According to ωB97M-V/SMD//B3LYP-D4 with 12 explicit outer waters, VO(OH)3(H2O)⁻ (aq) (trigonal bipyramidal, doublet) has a mean total outer-water charge ⟨Q_IAO⟩ of -0.32 e.
At the HSE06 level, the lanthanum platinum boride LaPt2B [P6_222] (r2SCAN structure) shows an average carrier speed at the Fermi level of 5.01 ×10⁵ m/s.
According to r2SCAN+rVV10, fluorinated monoclinic ZrO2(001), with 7.5 bridging F per nm², after adsorbing 3.7 HF per nm² (1.07 nm² cell) has a N_broken (back bonds, per cell) of 0.0.
According to PBE0-D3(BJ)//ωB97X-D3(BJ), the gas-phase dissociation AlMe(OiPr) → Al(OiPr) + CH3 (remark: not checked against measurements) has a bond dissociation energy at 0 K of 1.46 eV.